Computed values

* ordered In0.5Al0.5N in P3m1, +1.5% strain applied along the [0001] axis: revPBE calculated minimum direct energy gap 0.743 eV; vs experimental value: In0.5Al0.5N (alloy, wurtzite, P63mc): optical gap = 2.56 eV (film, sputtered on sapphire, degenerate n-type 10^20-10^21 cm-3, Burstein-Moss shifted)
* ZnS in P63/mmc, lattice parameters set to NiS values: CHGNet 0.3.0 (machine-learned potential) lowest zone-center optical phonon frequency (negative if imaginary) 149.3 cm^-1
* PbZnTe2 in R-3m, lattice parameters set to PbCdTe2 values: WC average vF 4.873 10⁵ m/s
* NbPO5 in P4/nmm, -1% biaxial strain in the (001) plane: HSE06@PBE calculated band gap Eg 5.40 eV
* AgPb3 in Pm-3m, on the lattice of AgSb3: GGA-PBE (remark: doubtful: the k-mesh, or the interpolation on it, may be too coarse) mean density of states in a window of roughly ±0.2 eV centred on EF 0.481 states/eV per atom, average vF 7.288 10⁵ m/s
* Li2LaCd in Fm-3m: RPBE+D3 (remark: without LO-TO splitting) top zone-centre optical mode 283 cm^-1
* PdNiAs in P-62m: optB88-vdW mean density of states in a window of roughly ±0.2 eV centred on EF 0.685 states/eV per atom
* Ru2CTe in Pmn21, (001) biaxial strain, ε = +1.6%: GGA-PBE calculated band gap Eg 0.00 eV
* HfSn2SiO8 in P2/m: SevenNet-l3i5 (machine-learned potential) bulk modulus 207 GPa
* BN, isolated sheet, +2.25% in-plane biaxial strain: GGA-PBE electron affinity 1.42 eV
* 33R-SiC, -0.8% strain applied along the [0001] axis: HSE calculated band gap Eg 2.85 eV; vs experimental value: unstrained SiC (33R, R3m): band gap = 3.0 eV
* ordered CoAgIn1.5Al1.5 in Pm, (001) biaxial strain, ε = -3%: GGA-PBEsol avg. in-plane stress (+ = tension) -4.410 GPa